DFT results

With SCAN, we obtain for the scandium lutetium aluminum oxide Sc2LuAlO6 (P-6m2, no. 187) a formation energy of -3.62 eV per atom.
Calculations on double perovskite MgLa2ZrO6 with MACE-MPA-0 (machine-learned potential) yield a bulk modulus of 135 GPa.
Calculations on alpha-Si3N4 (P31c, no. 159) ((0001) plane strained biaxially by -2%) with GGA-PBE yield a lattice constant a of 7.657 Å, a lattice constant c of 5.725 Å, a density of 3.206 g/cm³, a mean distance to the nearest neighbour of 1.725 Å, a shortest distance from N to its first shell of neighbours of 1.718 Å and a longest distance from N to its first shell of neighbours of 1.752 Å. In experiments on unstrained Si3N4 (α, P31c), a = 7.75, c = 5.62 Å and the density is 3.2 g/cm³ (ceramic, hot pressed).
With SevenNet-0 (machine-learned potential), we obtain for Ge2Si3C3Sn2 (R3m, no. 160) a lowest optical phonon at the zone centre (negative if imaginary) of 22.07 cm⁻¹.
With HSE, we obtain for MgCdZnO3 (P3m1) a calculated band gap of 1.24 eV.
Calculations on Nb4N2O (P-6m2, no. 187) with GGA-PBEsol yield a volume of 12.4 Å³ per atom.
With LDA, we obtain for MgGeN2 (R3m, no. 160) (remark: doubtful) a hole mass (harmonic mean over directions) of 0.482 m_e.
Calculations on AlBNP (P-6m2) with PET-OMAD-S+D3(BJ) (machine-learned potential) yield a formation energy of -0.44 eV per atom.
With r²SCAN, we obtain for PbIrPAs (P3m1) (+2% biaxial strain in the (0001) plane, other dimensions held) a mean distance to the nearest neighbour of 2.434 Å, a shortest distance from P to its first shell of neighbours of 2.274 Å and a longest distance from P to its first shell of neighbours of 2.274 Å.
Calculations on a 2D form of Al2BN3 (in-plane strain: +2%, biaxial) with HSE06@PBE yield a calculated smallest direct gap of 4.246 eV.
With PBE+D3(BJ), we obtain for In2GaNAs2 (Imm2, no. 44) a density of states within about 0.2 eV of the Fermi level of 0.105 states/eV per atom.
With PET-OMat-S (machine-learned potential), we obtain for In2AlGaSSe3 (P3m1) (remark: doubtful: it includes the strain energy of another functional's geometry) a formation energy of -0.54 eV per atom.
Calculations on intermetallic Fe3Co7 (Amm2, no. 38) with EAM (force field) yield a lowest optical phonon at the zone centre (negative if imaginary) of 59.98 cm⁻¹.
Calculations on Pd ((001) plane strained biaxially by -1%) with GFN1-xTB (tight binding) yield an energy relative to the unstrained cell of -0.147 meV/atom and a mean in-plane stress, positive in tension of -0.169 GPa.
With GGA-PBEsol, we obtain for the thorium copper hydride ThCu2H2 (P6/mmm, no. 191) a formation energy of -0.31 eV per atom.
Calculations on ordered Ta0.5Nb0.5N (P-3m1, no. 164) with SevenNet-0 (machine-learned potential) (remark: without LO-TO splitting) yield a highest zone-center phonon of 555 cm⁻¹.